Crystal  Space group  Case  Method  Remark  Ionization potential (IP) [eV]
NaBiS2  R-3m  (11-20) surface, 16.1 Å film  PBE+D3(BJ)  -  4.78
(11-20) ordered Mg0.5Cd0.5S surface  P3m1  8.1 Å thick  r²SCAN  -  6.59
(100) SnGeSi surface  Imm2  6.2 Å thick hydrogen-passivated film  PBE  -  4.62
Sn2SeS3  -  sheet  r²SCAN+D3(BJ)  -  6.80
CdZnSSe  P3m1  (11-20) surface, 6.1 Å film  PBEsol  -  5.97
(11-20) delafossite AgAlO2 surface  R-3m  4.4 Å thick  PBE  -  5.29
AlIn4GaTe3Se3  -  sheet  revPBE  doubtful  5.12
(111) Cs2SnCl6 surface  Fm-3m  17.3 Å thick  rSCAN  -  7.14
Bi2SeTe2  R3m  two-dimensional structure, 2-layer stack  LDA  doubtful  5.90
(11-20) CdZn2S2Se surface  P3m1  3.9 Å thick  r²SCAN  -  6.26
Cu2Bi2Al2S3Cl8  P63/m  two-dimensional structure, 2-layer stack  PBE+D3(BJ)  -  6.19
(0001) β-Ge3N4 surface  P63/m  7.7 Å thick  HSE06@PBE  -  6.79
CdI2-type MgCl2  -  two-dimensional structure, 4-layer stack  r²SCAN+rVV10  -  8.43
CdTeMoO6  P-421m  two-dimensional structure, 2-layer stack  LDA  -  8.14
(001) B1 CaS surface  -  8.5 Å thick  PBEsol  -  4.83
rutile ZnF2  P42/mnm  (110) surface, 10.0 Å film  WC  -  8.25